{"compound": "rhombohedral Mg4NiS5", "space_group": "R-3m", "method": "DFT-r2SCAN", "remark": "the magnetic order is undecided", "net magnetization [μB/atom]": 0.2}
{"compound": "monoclinic B2O6TaTl", "space_group": "Cc", "method": "DFT-r2SCAN", "net magnetization [μB/atom]": 0.0}